We ran AM05 on hexagonal ordered Ge0.5Si0.5O2 (P6_3mc) and found that its conduction-band effective mass is 0.61 m0. When Li5Cl4Br (I4/mmm) (at 8 GPa) is calculated with DFT (PBEsol), the conduction-band effective mass is 0.41 m0. We ran DFT (PBE) on monoclinic ordered Sn0.25Si0.75O2 (C2) and found that its conduction-band effective mass is 0.76 m0. When monoclinic ordered Sn0.2Ge0.1Si0.7 (Cm) (+1% (010) biaxial strain) is calculated with DFT (PBE) (remark: doubtful: the gap is so narrow that the bands may be inverted), the conduction-band effective mass is 0.26 m0. When a sheet of CsF (same cell size and shape as TlF) is calculated with DFT (r2SCAN) (remark: doubtful), the conduction-band effective mass is 0.96 m0. We ran GFN1-xTB (tight binding) on cubic ordered Si0.625Ge0.375 (P-43m) (+2.4% (111) biaxial strain, out-of-plane dimension fixed) (remark: doubtful: the gap is so narrow that the bands may be inverted) and found that its conduction-band effective mass is 0.34 m0. When tetragonal BaO2 (I4/mmm) is calculated with WC, the conduction-band effective mass is 0.55 m0. When Cu2O (Pn-3m) (+2.4% biaxial strain in the (110) plane) is calculated with DFT (PBEsol), the conduction-band effective mass is 1.05 m0. Measurements on unstrained Cu2O (cuprite, Pn-3m) find an electron mass of 0.99 m_e (polaron mass, uncorrected). We ran DFT (r2SCAN) on rhombohedral Cs2CdSeSO6 (R3m) (at 1.5 gigapascals) and found that its conduction-band effective mass is 0.68 m0. When Ruddlesden–Popper Ca3Mn2O7 (Cmc2_1) (+1.5% uniaxial deformation along [001]) is calculated with DFT (r2SCAN), the conduction-band effective mass is 0.64 m0. When hexagonal LiO (+1% [11-20] uniaxial strain, lateral dimensions fixed) is calculated with DFT (PBE), the conduction-band effective mass is 0.92 m0. We ran DFT (PBEsol) on monoclinic Cu4In3GaO8 (P2/m) and found that its conduction-band effective mass is 0.47 m0. When monoclinic Ga2AlN3 (Cm) (-1.5% (100) biaxial strain) is calculated with DFT (PBE), the conduction-band effective mass is 0.21 m0. We ran DFT (PBEsol) on monoclinic ordered In0.5Ga1.5O3 (Cm) (at 3 gigapascals) and found that its conduction-band effective mass is 0.21 m0. We ran PBE+D3(BJ) on monoclinic SnPtS4 (C2/m) and found that its conduction-band effective mass is 0.41 m0. We ran PBE+D3(BJ) on a sheet of Bi3SbTe6 (in-plane ε_xx = ε_yy = -1.5%) and found that its conduction-band effective mass is 0.10 m0. We ran r2SCAN+D3(BJ) on chalcopyrite ZnGeP2 (I-42d) (+0.5% uniaxial strain along [001]) and found that its conduction-band effective mass is 0.36 m0. When tetragonal BaTiO3 (-4.5% [001] uniaxial strain, lateral dimensions fixed) is calculated with DFT (PBE), the conduction-band effective mass is 0.61 m0. In the lab, unstrained BaTiO3 (P4mm) shows an electron mass of 6.5 m_e. We ran DFT (PBEsol) on orthorhombic ScAlO3 (Imma) and found that its conduction-band effective mass is 1.53 m0. When monoclinic In2GaAl2Sb5 (Cm) (-4.5% (001) biaxial strain, out-of-plane dimension fixed) is calculated with optB88-vdW, the conduction-band effective mass is 0.15 m0. When P-AuBr is calculated with LDA (VWN), the conduction-band effective mass is 0.70 m0. When B-Ta2O5 (C2/c) (+4.5% shear strain between [001] and [010]) is calculated with DFT (PBEsol) (remark: doubtful), the conduction-band effective mass is 1.18 m0. When In3AlN4 (Cm) (+1.5% biaxial strain in the (001) plane, other dimensions held) is calculated with RPBE (remark: doubtful: the gap is so narrow that the bands may be inverted), the conduction-band effective mass is 0.05 m0. We ran DFT (PBEsol) on tetragonal Pb2HfSnO6 (P4/mmm) and found that its conduction-band effective mass is 0.29 m0. When Cd2ZnSeTe2 (Imm2) (+2% biaxial strain in the (100) plane) is calculated with GLLB-SC, the conduction-band effective mass is 0.08 m0. We ran PW91 on TiSiO4 (Pmma) (remark: doubtful) and found that its conduction-band effective mass is 1.37 m0. When monoclinic Sb4AlGaN6 (Cm) is calculated with LAK, the conduction-band effective mass is 1.01 m0. When 3C-GaP (+1% (110) biaxial strain) is calculated with PW91, the conduction-band effective mass is 0.09 m0. Measurements on unstrained GaP (F-43m) find an electron mass of 0.35 m_e (298 K). When La2YLuO6 (P3m1) (+1.5% uniaxial strain along [11-20]) is calculated with revPBE, the conduction-band effective mass is 1.77 m0. We ran DFT (PBEsol) on orthorhombic Na6Cl5I (Cmmm) (+1% (001) biaxial strain) and found that its conduction-band effective mass is 0.37 m0. We ran DFT (PBEsol) on Pb4Nb2O9 (P-3m1) and found that its conduction-band effective mass is 0.51 m0. We ran DFT (r2SCAN) on orthorhombic Zr3GeO8 (Pmmm) and found that its conduction-band effective mass is 0.39 m0.